First-principles data

According to r2SCAN ΔSCF on r2SCAN+rVV10 geometries, a surface O atom (bonded to H and 3 Hf; 3.3 Å below the adsorbate-free surface's top heavy atom) beside reacted HBr (split into Br (on Hf) and H (on O)) on HfO₂ (amorphous, 6.7 surface F per nm²) (coverage 0.84 per nm²) (remark: its lab check passed, but had no case like this; one small patch, and a learned potential made the glass; the surface is metastable, as it has a lower form; other products may be lower) has an O 1s core-level binding energy (CLBE, from the surface's pre-adsorption vacuum level, aligned to one measured peak) of 537.99 eV, an O 1s core-level shift with respect to the substrate line of 2.36 eV, an initial-state component of the O 1s binding energy shift with respect to the substrate line of 1.36 eV and an O 1s final-state shift vs. the substrate line of 1.00 eV.